At the rev-vdW-DF2 level, C in place of one Si atom 3.0 Å below the Si-terminated NiSi2(111) surface (C relaxes off the site) (remark: this method missed its lab check on pure metals; a whole plane shifted sideways, so it may depend on the slab's size; reference state: a whole plane shifted sideways, so it may depend on the slab's size) shows a ΔE_seg (this site minus the equivalent site at 4.6 Å depth) of -0.07 eV.
At the PBEsol on r2SCAN geometries level, Mg substituting for Ir at the (111) coherent twin boundary in Ir (Fm-3m, cubic) (remark: not checked against measurements) shows a segregation energy at the site closest to the fault plane (negative = bound) of -0.178 eV.
At the DFT-r2SCAN level, Y substituting for Nb at the (112) coherent twin boundary in Nb (Im-3m, cubic) (with an in-plane translation away from the ideal structure) (remark: not checked against measurements; the reference site may not be converged) shows a segregation energy at the site closest to the fault plane (negative = bound) of -0.189 eV.
At the RPBE on rescaled rev-vdW-DF2 geometries level, I in place of one Nb atom 0.7 Å below the Si-terminated NbSi2(10-12) surface (I relaxes off the site) (remark: the same calculation in rev-vdW-DF2 missed its lab check on pure metals; a host atom moved far off its site; reference state: a host atom moved far off its site) shows a ΔE_seg (this site minus the equivalent site at 4.1 Å depth) of -5.61 eV.
At the PBEsol on r2SCAN geometries level, Ti substituting for Ga at the I2 intrinsic stacking fault on (0001) in GaN (P6_3mc, hexagonal) (net charge +1 e) (remark: not checked against measurements) shows a dopant segregation energy at the site closest to the fault plane, taken from the side of the polar fault with the lower dopant energy, negative values meaning segregation is favored of 0.155 eV and a minimum segregation energy over sites near the planar fault, for the side of the polar fault on which the defect has the lower energy, negative if bound to the fault of 0.011 eV.
At the r2SCAN (VASP) level, Tl on Si's site at the I3 (T2) stacking fault on (0001) in Si (P63/mmc) (charge -1) (remark: not checked against measurements) shows a segregation energy at the site closest to the fault plane (negative = bound) of 0.016 eV.
According to PBEsol on rescaled r2SCAN geometries (VASP), Si on Sb's site at the intrinsic stacking fault on (111) in InSb (F-43m) (charge -1) (remark: not checked against measurements; uncertain by about 0.005 eV from the potential step across the fault) has a dopant segregation energy at the site closest to the fault plane, taken from the side of the polar fault with the lower dopant energy, negative values meaning segregation is favored of 0.040 eV and a minimum segregation energy over sites near the planar fault, for the side of the polar fault on which the defect has the lower energy, negative if bound to the fault of 0.012 eV.
According to PBEsol on r2SCAN geometries, Os substituting for Ta at the (112) coherent twin boundary in Ta (Im-3m, cubic) (with an in-plane translation away from the ideal structure) (remark: not checked against measurements) has a segregation energy at the site closest to the fault plane (negative = bound) of 0.263 eV and a segregation energy at the lowest-energy site near the fault (negative = bound) of 0.102 eV.
According to RPBE on r2SCAN geometries, the Al vacancy at the antiphase boundary on (110) in AlRu (Pm-3m, cubic) (fault vector 1/2[1-11], slid laterally off the ideal configuration) (remark: not checked against measurements; the reference site may not be converged) has a segregation energy at the site closest to the fault plane (negative = bound) of -0.954 eV.
According to BEEF-vdW on rescaled rev-vdW-DF2 geometries, Ge replacing one Ni atom at a depth of 0.7 Å in Ni-terminated δ-Ni2Si(100) (germanium atom shifts off its nominal site on relaxing, crystal axes b < a < c) (remark: the same calculation in rev-vdW-DF2 missed its lab check on pure metals; reference state: a host atom moved far off its site) has a ΔE_seg (this site minus the equivalent site at 3.8 Å depth) of -1.53 eV.
At the r2SCAN (VASP) level, Hf_Ag at the ISF on the (111) plane in Ag (Fm-3m, cubic) (remark: not checked against measurements) shows a segregation energy at the site closest to the fault plane (negative = bound) of 0.027 eV and a segregation energy at the lowest-energy site near the fault (negative = bound) of 0.006 eV.
According to PBEsol on r2SCAN geometries, interstitial hydrogen at a coherent (111) twin boundary in BP (F-43m, cubic) (ortho-twin, in the +1 charge state) (remark: not checked against measurements) has a minimum segregation energy over sites in the planar fault, for the side of the polar fault on which the defect has the lower energy, negative if bound to the fault of -0.059 eV.